{"formula": "Ga2Al2PAs3", "sg": "P3m1", "case": "neutral antisite arsenic on the aluminum sublattice (AsAl) (next to 1 As and 3 P), 32-atom cell, from the pure elements", "xc": "MACE-MPA-0 (machine-learned potential)", "formation energy [eV]": 2.08}
{"formula": "GeSb2Te4", "case": "neutral tellurium monovacancy (VTe) (next to 6 Sb) in a sheet, 28-atom cell, from the pure elements", "xc": "BLYP", "remark": "doubtful: it includes the strain energy of another functional's geometry", "formation energy [eV]": 0.90}
{"formula": "IrPt2Ni5Si8", "sg": "Pm", "case": "neutral antisite platinum on the nickel sublattice (PtNi) (site 4 of 5), 32-atom cell, from the pure elements", "xc": "r²SCAN", "formation energy [eV]": -0.41}
{"formula": "Fe2CoNi5", "sg": "Pmmm", "case": "neutral nickel monovacancy (VNi) (site 4 of 4), 32-atom cell, from the pure elements", "xc": "r²SCAN", "remark": "doubtful: it includes the strain energy of another functional's geometry", "formation energy [eV]": 2.12}
{"formula": "Hf2Sn2S7Se", "sg": "Cm", "case": "neutral antisite tin on the hafnium sublattice (SnHf), 24-atom cell, from the pure elements", "xc": "r²SCAN", "formation energy [eV]": 3.76}
{"formula": "CdZnO2", "sg": "Pmn21", "case": "neutral Cu interstitial, 32-atom cell, from the pure elements", "xc": "SevenNet-l3i5 (machine-learned potential)", "formation energy [eV]": 1.76}
{"formula": "W2S3Se", "sg": "P3m1", "case": "neutral tungsten monovacancy (VW) (next to 6 S), 24-atom cell, from the pure elements", "xc": "PET-MAD-S 1.6+D3(BJ) (machine-learned potential)", "formation energy [eV]": 5.58}
{"formula": "ScTiN2", "sg": "Pmmn", "case": "neutral nitrogen monovacancy (VN) (next to 4 Sc and 2 Ti), 32-atom cell, from the pure elements", "xc": "LDA", "remark": "doubtful: it includes the strain energy of another functional's geometry", "formation energy [eV]": 4.07}